DFT results

DFT-r2SCAN run on amorphous In-Ga-Zn oxide (In:Ga:Zn = 2:1:1), O atom (bonded to 1 In and 2 Ga; to 2 In and 2 Ga without the defect; 2.60 Å from the defect) at an O vacancy holding two H (charge +2; as one H on metal and a hydroxyl; the missing O was bonded to 1 In, 2 Ga and 1 Zn; nearest metals Ga at 1.7 Å, Zn at 2.0 Å, In at 2.2 Å, Ga at 2.9 Å and In at 3.8 Å) (remark: such values missed their lab check; a learned potential made the glass) finished: ¹⁷O C_Q = -4.37 MHz, η_Q = 0.74
HSE06 on r2SCAN geometries run on a-In-Ga-O (cation ratio In:Ga = 1:5), O atom (bonded to 4 Ga at 1.86 to 2.07 Å), defect-free, quenched sample 6 (remark: such values missed their lab check; a learned potential made the glass) finished: ¹⁷O C_Q = -2.72 MHz
LAK on r2SCAN geometries run on amorphous In-Ga-Zn-O (In:Ga:Zn = 1:1:4), O atom (neighbours Ga at 1.96 Å (which has 4 O), Zn at 1.97 Å (4 O), Zn at 2.14 Å (4 O), Zn at 2.14 Å (4 O); 1.78 Å from the defect) at an O vacancy (charge +2; the missing O was bonded to 1 Ga and 3 Zn; nearest metals Ga at 1.8 Å, Zn at 2.0 Å, Zn at 2.3 Å, Zn at 2.5 Å and Ga at 2.9 Å) (remark: such values missed their lab check; a learned potential made the glass) finished: ¹⁷O C_Q = -3.99 MHz, η_Q = 0.59
DFT-r2SCAN run on a-In-Zn-O (cation ratio In:Zn = 5:1), O atom (bonded to 4 In; 3.43 Å from the defect) at interstitial H (charge -1; as H on metal; nearest metals In at 1.8 Å, In at 2.3 Å, In at 2.5 Å, In at 3.1 Å and In at 3.1 Å) (remark: such values missed their lab check; a learned potential made the glass; usually not the lowest form at this charge; includes a lasting rearrangement of the glass) finished: ¹⁷O C_Q = -2.22 MHz, η_Q = 0.82
LAK on r2SCAN geometries run on a-In-Zn-O (cation ratio In:Zn = 1:2), O atom (bonded to 3 In and 1 Zn; 3.67 Å from the defect) at an O vacancy (charge 0; the missing O was bonded to 2 In and 2 Zn; nearest metals In at 1.7 Å, Zn at 2.1 Å, Zn at 2.4 Å, In at 2.6 Å and Zn at 3.2 Å) (remark: such values missed their lab check; a learned potential made the glass; it may ionize in a larger cell) finished: ¹⁷O C_Q = -2.47 MHz
LAK on r2SCAN geometries run on amorphous InGaZnO4 of low density (5.24 g/cm³), O atom (bonded to 2 Ga and 1 Zn; to 2 Ga and 2 Zn without the defect; 3.95 Å from the defect) at interstitial H (charge +1; as a hydroxyl; nearest metals Zn at 2.5 Å, Zn at 2.6 Å, Ga at 3.3 Å, Zn at 3.4 Å and In at 3.4 Å) (remark: such values missed their lab check; a learned potential made the glass; includes a lasting rearrangement of the glass) finished: ¹⁷O C_Q = 4.04 MHz
HSE06 on r2SCAN geometries run on amorphous In-Ga-Zn-O (In:Ga:Zn = 2:1:2), O atom (neighbours Ga at 1.85 Å (which has 4 O), Zn at 2.04 Å (3 O), In at 2.18 Å (5 O), Zn at 2.43 Å (5 O); 3.59 Å from the defect) at an O vacancy with one H 3.5 Å away (charge -1; as H on metal; the missing O was bonded to 2 In and 1 Zn; the metals nearest to the vacant site are In at 1.6 Å, Zn at 1.7 Å, Zn at 1.8 Å, In at 3.6 Å and Zn at 4.0 Å) (remark: such values missed their lab check; a learned potential made the glass; metals trap two of the electrons, and in HSE06 such forms are almost never as stable as charge +1) finished: ¹⁷O C_Q = 3.92 MHz, η_Q = 0.82
DFT-r2SCAN run on a-In-Zn-O (cation ratio In:Zn = 1:5), O atom (of a hydroxyl; neighbours Zn at 2.01 Å (which has 4 O), Zn at 2.09 Å (4 O), In at 2.24 Å (5 O); H at 0.988 Å; 0.99 Å from the defect) at two interstitial H from a split H2 (charge 0; as one H on metal and a hydroxyl; the metals nearest to either H are Zn at 1.6 Å, Zn at 2.4 Å, Zn at 2.5 Å, In at 2.6 Å and In at 2.7 Å) (remark: such values missed their lab check; a learned potential made the glass; includes a lasting rearrangement of the glass) finished: ¹⁷O C_Q = -4.35 MHz, η_Q = 0.62
DFT-r2SCAN run on a-In-Ga-O (cation ratio In:Ga = 2:1), O atom (bonded to 4 In; 2.93 Å from the defect) at interstitial H (charge -1; as H on metal; nearest metals In at 1.7 Å, In at 2.7 Å, In at 2.9 Å, In at 3.3 Å and In at 3.4 Å) (remark: such values missed their lab check; a learned potential made the glass; usually not the lowest form at this charge; includes a lasting rearrangement of the glass) finished: ¹⁷O C_Q = -3.55 MHz, η_Q = 0.46
DFT-r2SCAN run on amorphous In-Ga-Zn-O (In:Ga:Zn = 1:3:6), O atom (bonded to 2 Ga and 1 Zn; 3.77 Å from the defect) at an O vacancy (charge 0; the missing O was bonded to 1 Ga and 3 Zn; nearest metals Zn at 1.4 Å, Ga at 1.6 Å, Zn at 2.4 Å, Zn at 2.6 Å and Zn at 3.3 Å) (remark: such values missed their lab check; a learned potential made the glass; includes a lasting rearrangement of the glass) finished: ¹⁷O C_Q = 4.94 MHz, η_Q = 0.09
DFT-r2SCAN run on amorphous In-Ga-Zn-O (In:Ga:Zn = 1:4:1), O atom (bonded to 2 Ga and 1 Zn; 2.85 Å from the defect) at an O vacancy with one H 3.1 Å away (charge -1; as H on metal; the missing O was bonded to 3 Ga; the metals nearest to the vacant site are Ga at 1.6 Å, Ga at 2.3 Å, Ga at 2.6 Å, Ga at 3.0 Å and Zn at 3.2 Å) (remark: such values missed their lab check; a learned potential made the glass; it may ionize in a larger cell; metals trap two of the electrons, and in HSE06 such forms are almost never as stable as charge +1; includes a lasting rearrangement of the glass) finished: ¹⁷O C_Q = 5.87 MHz, η_Q = 0.15
DFT-r2SCAN run on a-In-Zn-O (cation ratio In:Zn = 2:1), O atom (bonded to 4 In at 2.15 to 2.37 Å), defect-free, quenched sample 4 (remark: such values missed their lab check; a learned potential made the glass) finished: ¹⁷O C_Q = 3.71 MHz, η_Q = 0.47